| crystal | symmetry | system | theory | remark | result |
|---|---|---|---|---|---|
| tetragonal Pt2Ta(1 1 0) | I4/mmm | 11.9 Å thick layer | HSE03+SOC | - | calculated bandgap 0.00 eV |
| orthorhombic SnNbTi2(0 0 1) | Cmcm | 4.7 Å thick layer | PET-OMat-S (machine-learned potential) | doubtful: the cells may differ in a second way, such as a distortion that only some of them made, so their differences needn't come from the stated change | specific surface energy 1.57 J/m2 |
| trigonal ordered Ga0.25Al0.75P0.75Sb0.25 | P3m1 | Zn at the Ga position, 1-in-4 replacement | DFT (PBEsol) | doubtful: the moment doesn't fit the electron count, so bands are partly filled on this k-mesh | net spin magnetisation per cell 0.555 μ_B; highest spin magnetic moment among all atomic sites 0.065 μ_B |
| tetragonal ordered Cd0.75Hg0.25S | P-4m2 | I at the S position (next to 4 Cd), 1-in-16 replacement | hybrid DFT (HSE06) | doubtful: it includes the strain energy of another functional's geometry | ΔE_sub 1.26 eV |